DFT results

theta-aluminum(III) oxide, (001)-oriented surface, d_slab = 10.9 Å by PBE+D3 → E_vac − E_VBM 6.62 eV
Ca3La3Pb2 (R-3m, no. 166) by SevenNet-l3i5 (machine-learned potential) → volume per atom 33.3 Å³ per atom
AgRu (P-6m2, no. 187), (11-20)-oriented surface, d_slab = 6.7 Å by DFT-PBEsol → density of states N(E) averaged over approximately EF ± 0.2 eV 1.006 states/eV per atom
Ti4Si3Ge (Fmmm, no. 69), V_{Ti}^{0} center (site 2 of 2), 32-atom supercell, elemental reference states by LAK (remark: doubtful: it includes the strain energy of another functional's geometry) → formation energy 1.56 eV
Zn4S3Se (P3m1), neutral Se vacancy, 32-atom cell by DFT-PBEsol → calculated largest energy gap near the Fermi level 1.322 eV, calculated ε(lowest unoccupied) − ε(highest occupied) 1.322 eV
CdZnS2 (P3m1), I substituting for S (next to 1 Cd and 3 Zn), 12.5% I by DFT-PBEsol → unit-cell parameter a 4.054 angstrom, c 6.624 angstrom, average nearest-neighbor distance at the 4-coordinate dopant site 2.926 angstrom, change in average atomic volume 7.602 %
lithium metaniobate (C2/c, no. 15), (001)-oriented surface, d_slab = 9.8 Å by r2SCAN+D3(BJ)-ATM → conduction band minimum below the vacuum level 3.27 eV [observed: LiNbO3 (R3c): electron affinity 1.5 eV]
MgZn4S4Se (Cm), neutral S vacancy (site 3 of 4), 30-atom cell, from the pure elements by SevenNet-0+D3(BJ) (machine-learned potential) → formation energy 4.19 eV
Li4Sr (P63/mmc), neutral Sr vacancy, 30-atom cell, Li-rich by DFT-PBE → formation energy 1.40 eV
NaCdSb (Pnma, no. 62), Cu_{Cd} center, 1/8 substitution by r2SCAN+rVV10 → substitutional energy 0.83 eV
Lu4Pt2CoNiSb4 (R3m, no. 160) by DFT-PBEsol → mass density 11.18 g/cc, average nearest-neighbour interatomic distance 2.681 angstrom, unit-cell parameter a 4.462 angstrom, c 43.80 angstrom, mean nearest-neighbour (NN) distance of nickel for a coordination number of 8 2.705 angstrom, mean nearest-neighbour (NN) distance of cobalt for a coordination number of 8 2.682 angstrom
Y2Re4SiGeC2 (Amm2, no. 38) by optB88-vdW (remark: doubtful: it includes the strain energy of another functional's geometry) → mixing energy relative to YRe2SiC and YRe2GeC in the Cmcm structure -1.364 meV/atom